Simulation summary

- (110) LaRuSi$_{3}$ surface in I4mm: r2SCAN meta-GGA work function φ 4.19 eV
- Sc3N2S in P63/mmc, (10-12) surface: r2SCAN+rVV10 work function φ 3.18 eV
- (30-2) Y$_{2}$Mo$_{3}$Si$_{4}$ surface in P2$_{1}$/c: r2SCAN meta-GGA work function φ 3.71 eV
- (211) Sc$_{3}$MgRu$_{4}$ surface in Im-3m: r2SCAN meta-GGA work function φ 3.36 eV
- TlAs in P63mc, (10-10) surface: r2SCAN meta-GGA work function φ 4.82 eV
- (22-43) C40 TaSi$_{2}$ surface in P6$_{4}$22: r2SCAN+rVV10 work function φ 4.53 eV [measured: TaSi2 (P6222): work function = 4.71 eV (298 K)]
- (10-12) HoHfB$_{4}$ surface in P6/mmm: r2SCAN meta-GGA work function φ 3.64 eV
- (001) KAu$_{3}$In$_{4}$ surface in P4/mmm: r2SCAN+rVV10 work function φ 2.26 eV